Computed values

| Formula | System | Theory | Ionization energy [eV] |
|---|---|---|---|
| nickel dioxide | freestanding sheet | HSE06+D3 | 9.84 |